Calculated properties

## monoclinic InKCs2BrCl3 [Pm, #6]
DFT (r2SCAN) results
effective mass of electrons: 0.69 m₀